trigonal ordered CuIn0.5Al0.5O2 (11-20) surface (No. 164), 6.1 Å thick by SevenNet-0 (machine-learned potential) => surface energy 0.6 J/m2
corundum-type In2O3 (R-3c), (0001) surface, 9.7 Å film by PBE+D3(BJ) (remark: doubtful: it includes the strain energy of another functional's geometry) => surface energy 1.4 J/m2
monoclinic PdPtTe2 (palladium platinum telluride) (No. 12), (001) surface plane, 20.3 Å thick by PBE => surface energy 0.6 J/m2
tetragonal RuPd2NiGe2 (ruthenium palladium nickel germanide) (No. 129), (100) surface plane, 5.5 Å thick by PBE => surface energy 1.4 J/m2
MgCu3 (R-3m), (11-20) surface, 4.1 Å film by PET-OMAD-S (machine-learned potential) => surface energy 1.3 J/m2
B2 AuLu (110) surface, 9.8 Å thick by PBEsol => surface energy 1.2 J/m2
monoclinic ordered In0.2Ga0.8P0.6As0.4 (010) surface (No. 8), 7.9 Å thick by r²SCAN (remark: doubtful: it includes the strain energy of another functional's geometry) => surface energy 0.7 J/m2
orthorhombic ordered Ga0.6Al0.4As0.2Sb0.8 (100) surface (No. 44), 8.6 Å thick by rSCAN (remark: doubtful: it includes the strain energy of another functional's geometry) => surface energy 0.6 J/m2
tetragonal intermetallic MnAu2 (001) surface (No. 139), 4.3 Å thick by PBEsol => surface energy 1.5 J/m2
rhombohedral ScVC2 (scandium vanadium carbide) (No. 166), (11-20) surface plane, 7.7 Å thick by PBE => surface energy 2.5 J/m2
monoclinic zirconia (001) surface (No. 14), 5.3 Å thick by PBE => surface energy 1.1 J/m2; vs experimental value: ZrO2 (monoclinic, P21/c): mean surface energy = 1.9 J/m² (surface enthalpy, derived from calorimetric data)
C40 chromium disilicide (0001) surface (No. 180), 8.5 Å thick by PBE (remark: doubtful) => surface energy 1.9 J/m2
monoclinic ScCu2InO4 (scandium copper indium oxide) (No. 12), (010) surface plane, 4.8 Å thick by MACE-MPA-0 (machine-learned potential) => surface energy 1.0 J/m2
beta-Sn3N4 (P63/m), (0001) surface, 3.4 Å film by PBE+D3(BJ) (remark: doubtful: it includes the strain energy of another functional's geometry) => surface energy 1.0 J/m2
rhombohedral InGaMgO4 (indium gallium magnesium oxide) (No. 160), (11-20) surface plane, 5.1 Å thick by MACE-MPA-0 (machine-learned potential) => surface energy 1.1 J/m2
trigonal Al5InSb6 (aluminum indium antimonide) (No. 157), (10-10) surface plane, 19.6 Å thick by LDA => surface energy 0.6 J/m2
Pt2Pd3 (Immm), (010) surface, 7.9 Å film by PBE => surface energy 1.6 J/m2
rhombohedral ordered PbSe0.8Te0.2 (11-20) surface (No. 166), 8.7 Å thick by r²SCAN (remark: doubtful: it includes the strain energy of another functional's geometry) => surface energy 0.3 J/m2
hexagonal AgAuIn2O4 (silver gold indium oxide) (No. 187), (11-20) surface plane, 4.9 Å thick by r²SCAN (remark: doubtful: it includes the strain energy of another functional's geometry) => surface energy 1.1 J/m2
orthorhombic ordered Ta0.5Nb0.5N (100) surface (No. 44), 7.3 Å thick by PBEsol => surface energy 3.3 J/m2
hexagonal dihafnium sulfide (Hf2S) (No. 194), (10-10) surface plane, 11.6 Å thick by PBEsol => surface energy 2.3 J/m2
tetragonal intermetallic Zr3Ga2 (100) surface (No. 127), 14.5 Å thick by LDA (remark: doubtful: it includes the strain energy of another functional's geometry) => surface energy 2.3 J/m2
monoclinic intermetallic Ag2CuSn (010) surface (No. 6), 6.9 Å thick by MACE-MPA-0 (machine-learned potential) => surface energy 0.6 J/m2
WC-type niobium nitride (11-20) surface (No. 187), 5.9 Å thick by PET-OMAD-S (machine-learned potential) => surface energy 2.8 J/m2
alpha-NaFeO2-type potassium bismuth sulfide (11-20) surface, 8.2 Å thick by LAK (remark: doubtful: it includes the strain energy of another functional's geometry) => surface energy 0.3 J/m2
rhombohedral PbGeCSi (11-20) surface (No. 160), 3.8 Å thick by PBEsol => surface energy 0.9 J/m2
CdHfAs2O8 (I-4m2), (100) surface, 3.4 Å film by MACE-MPA-0 (machine-learned potential) => surface energy 0.5 J/m2
trigonal platinum diantimonide (PtSb2) (No. 164), (10-10) surface plane, 13.8 Å thick by optB88-vdW (remark: doubtful: it includes the strain energy of another functional's geometry) => surface energy 0.8 J/m2
L10-ordered GaMn (110) surface, 5.8 Å thick by CHGNet 0.3.0 (machine-learned potential) => surface energy 0.8 J/m2
Ru (Fm-3m), (111) surface, 4.4 Å film by EAM (force field) => surface energy 2.7 J/m2
orthorhombic sodium nitrite (NaNO2) (No. 44), (010) surface plane, 8.1 Å thick by MS2 (remark: doubtful: it includes the strain energy of another functional's geometry) => surface energy 0.4 J/m2
tetragonal CaFeCoP2 (calcium iron cobalt phosphide) (No. 119), (100) surface plane, 7.6 Å thick by PET-OMat-S (machine-learned potential) => surface energy 1.4 J/m2